According to r2SCAN ΔSCF, a Zn atom (neighbours O at 1.84, 1.90 and 1.94 Å; nearest metal Ga at 2.76 Å; 2.76 Å from the defect) at an O vacancy (charge +2; the missing O was bonded to 1 Ga and 2 Zn; nearest metals Zn at 2.6 Å, Zn at 2.8 Å, Zn at 2.9 Å, Ga at 2.9 Å and Ga at 3.5 Å) in amorphous form of InGaZnO4 (remark: not checked against measurements; a learned potential made the glass; without the cell's charged background, about 0.2 eV higher per unit of positive charge) has a core-level Zn 2p binding-energy shift (relative to its element's mean in the defect-free film) of 1.11 eV.